Computed values

PET-OMat-S (machine-learned potential) gives Zr2GeSiO8 [I-4] (-1.6% uniaxial strain along [100]) an energy relative to the unstrained cell of 2.330 meV/atom and a uniaxial stress, positive in tension of -4.415 GPa.
PBEsol gives SiSn [P3m1] (-1% biaxial strain in the (0001) plane) an energy relative to the unstrained cell of 2.729 meV/atom and a mean in-plane stress, positive in tension of -1.518 GPa.
SevenNet-l3i5 (machine-learned potential) gives Sn8CuAu [C222, orthorhombic] (+1% biaxial strain in the (001) plane) an energy relative to the unstrained cell of 0.901 meV/atom and a mean in-plane stress, positive in tension of 0.561 GPa.
SevenNet-l3i5+D3(BJ) (machine-learned potential) gives HgS [P6_3mc, hexagonal] (-1.5% biaxial strain in the (10-10) plane, other dimensions held) an energy relative to the unstrained cell of 4.450 meV/atom and a mean in-plane stress, positive in tension of -1.886 GPa.
PET-OMat-S+D3(BJ) (machine-learned potential) predicts that AlBNP [P-6m2, hexagonal] (+0.75% biaxial strain in the (0001) plane) has an energy relative to the unstrained cell of 2.840 meV/atom and a mean in-plane stress, positive in tension of 4.241 GPa.
MACE-MPA-0 (machine-learned potential) gives Al4CuRu [P4/mmm, tetragonal] (+2% biaxial strain in the (001) plane, other dimensions held) an energy relative to the unstrained cell of 10.57 meV/atom and a mean in-plane stress, positive in tension of 4.865 GPa.
rigid-ion Morse (force field) predicts that ordered Mg0.5Zn0.5O [P4/mmm, tetragonal] (-2.4% uniaxial strain along [110]) has an energy relative to the unstrained cell of 4.651 meV/atom and a uniaxial stress, positive in tension of -6.994 GPa.
r2SCAN gives a sheet of TlGaS2 (+2% biaxial strain in its plane) an energy relative to the unstrained cell of 5.931 meV/atom and a mean in-plane stress, positive in tension of 1.607 N/m.
PBE gives Sr3MgPtO6 [R-3c] (-1.6% uniaxial strain along [1-100]) an energy relative to the unstrained cell of 1.832 meV/atom and a uniaxial stress, positive in tension of -2.476 GPa.
MACE-MPA-0 (machine-learned potential) gives Ti2SiGe [Pmmm] (-0.8% uniaxial strain along [100]) an energy relative to the unstrained cell of 0.290 meV/atom and a uniaxial stress, positive in tension of -0.754 GPa.
PET-OMat-S (machine-learned potential) predicts that Al3As2Sb [P3m1, trigonal] (+1.5% biaxial strain in the (10-10) plane) has an energy relative to the unstrained cell of 4.361 meV/atom and a mean in-plane stress, positive in tension of 1.783 GPa.
PBEsol gives wurtzite ZnSe (+1% uniaxial strain along [0001], other dimensions held) an energy relative to the unstrained cell of 0.530 meV/atom and a uniaxial stress, positive in tension of 1.179 GPa.
MACE-MPA-0+D3(BJ) (machine-learned potential) gives InGa3TeSe3 [P3m1] (+3% biaxial strain in the (0001) plane, other dimensions held) an energy relative to the unstrained cell of 12.85 meV/atom and a mean in-plane stress, positive in tension of 2.370 GPa.
SevenNet-0+D3(BJ) (machine-learned potential) predicts that Al2GaIn4P7 [R3m, rhombohedral] (+3% uniaxial strain along [11-20]) has an energy relative to the unstrained cell of 4.835 meV/atom and a uniaxial stress, positive in tension of 2.254 GPa.
PET-OMAD-S (machine-learned potential) gives monoclinic wolframite NbScO4 (-2% biaxial strain in the (001) plane) an energy relative to the unstrained cell of 8.702 meV/atom and a mean in-plane stress, positive in tension of -6.183 GPa.
rev-vdW-DF2 gives ordered Sn0.5Ge0.5Se [Pmn2_1, orthorhombic] (+2.4% biaxial strain in the (010) plane) an energy relative to the unstrained cell of 6.635 meV/atom and a mean in-plane stress, positive in tension of 1.706 GPa.